DFT results

(001)-oriented Ru6Al5P surface (Immm), slab thickness = 12.5 Å / HSE12s / computed Eg: 0.0 eV